DFT results

- bulk Ge (Fd-3m) containing Be_Ge defects at a site fraction of 0.781% (3.4×10²⁰ cm⁻³), regularly spaced neutral dopants, constrained to the pristine r2SCAN cell, no SO coupling, CBM assigned to the L point: r2SCAN (remark: not checked against measurements) energy of the conduction valley at Γ relative to the band edge (undoped host) -0.062 eV, change on doping in the energy of the conduction valley at Γ relative to the band edge 0.017 eV, energy of the conduction valley at 0.81 of the way from Γ to X relative to the band edge (undoped host) 0.346 eV, change on doping in the energy of the conduction valley at 0.81 of the way from Γ to X relative to the band edge -0.005 eV
- decomposition of adsorbed Ni(CH3NC(CH3)NCH2) to an adsorbed Ni atom and adsorbed CH3NC(CH3)NCH2 on the Al-terminated (10-11) surface of Ni2Al3: harmonic transition-state theory on RPBE//rev-vdW-DF2 (remark: the saddle has no imaginary mode on a rigid slab; a lower minimum than the products' lies just after the saddle) log10 of the backward rate constant in s⁻¹ (300 °C, per site at unit coverages) 4.0
- tetragonal (P42/nmc) ZrO2 with uncompensated vacancies on 1.56% of the O sites, clamped to the polar phase's (001) plane at 0% biaxial strain, in its own lowest orientation, Zr32O63 cell: HSE06 on r2SCAN+rVV10 geometries (remark: not checked against measurements) highest filled level relative to the polar Pca21 film's (aligned at the anions) 0.20 eV, lowest empty level relative to the polar Pca21 film's (aligned at the anions) 0.15 eV
- interstitial H in a non-crystalline In-Ga-Sn mixed oxide (In:Ga:Sn = 1:1:1 by moles of metal), mean value over the sites: HSE06 (remark: a learned potential made the glass; not checked against measurements; in r2SCAN it would probably ionise first at some sites) lowest single-hop barrier (charge -1, H moves among the metals) 0.69 eV
- amorphous Ga-Zn mixed oxide with a molar Ga-to-Zn ratio of 1:1, O atom (bonded to 1 Ga and 3 Zn; to 1 Ga and 2 Zn without the defect; 2.71 Å from the defect) at interstitial H (charge +1; as a hydroxyl; nearest metals Ga at 2.3 Å, Zn at 2.4 Å, Zn at 2.5 Å, Ga at 2.7 Å and Ga at 2.8 Å): r2SCAN (remark: such values missed their lab check; a learned potential made the glass) quadrupole coupling C_Q of ¹⁷O -3.74 MHz, field-gradient asymmetry η 0.83
- atomic Cl adsorbed on Si-terminated CoSi2(111) precovered with 5.4 CH3 per nm², 1.12 nm² cell: r2SCAN+rVV10//rev-vdW-DF2 (remark: the same calculation in rev-vdW-DF2 missed its lab check on clean surfaces; the surface itself rearranges; the layer rearranges into a lower form than its reference) adsorption energy (negative if bound) -3.79 eV, change in adsorption energy from the clean surface (positive if weaker) -0.42 eV
- bare Ru(0001), C atom (bonded to O and Cr; one of 3 alike) of intact adsorbed Cr(CO)6, coverage 0.99 per nm²: RPBE ΔSCF on r2SCAN+rVV10 geometries (remark: not checked against measurements; at best metastable, as a reacted form is lower) core-level C 1s binding-energy shift (relative to C bonded to O and Cr in gaseous Cr(CO)6, after adding the adsorbate-free surface's work function) -2.44 eV
- amorphous CaMgSi2O6, reaction Ca-O + HF → Ca-F + H-O of one molecule with one Ca-O bond, at one 2.26 Å bond picked as typical, with the attacked Ca bonded to 6 O, and the leaving O to 1 Si and 3 Ca at angles of 90°, 117° and 127° to the bond: PBE0-D3(BJ) on r2SCAN+rVV10 geometries (remark: a learned potential made the glass) calculated gap of the cell at Γ (before the molecule comes) 6.59 eV